{"formula": "AgCuAl6", "sg": "P4/mmm", "case": "+1.6% biaxial strain in the (001) plane, other dimensions held", "xc": "PET-OMAD-S (machine-learned potential)", "energy relative to the unstrained cell [meV/atom]": 3.789, "mean in-plane stress, positive in tension [GPa]": 2.296}
{"formula": "Sc2GaAl3N6", "sg": "Cm", "case": "(100) in-plane biaxial strain of -1%", "xc": "PET-OMAD-S+D3(BJ) (machine-learned potential)", "energy relative to the unstrained cell [meV/atom]": 3.178, "mean in-plane stress, positive in tension [GPa]": -5.538}
{"formula": "PbGeP2", "sg": "P3m1", "case": "-3.6% (0001) biaxial strain, out-of-plane dimension fixed", "xc": "PBE+D3(BJ)", "energy relative to the unstrained cell [meV/atom]": 24.95, "mean in-plane stress, positive in tension [GPa]": -4.322}
{"formula": "Rb2GeS3", "sg": "C2/m", "case": "(100) in-plane biaxial strain of +0.5%", "xc": "PBE", "energy relative to the unstrained cell [meV/atom]": -0.063, "mean in-plane stress, positive in tension [GPa]": 0.148}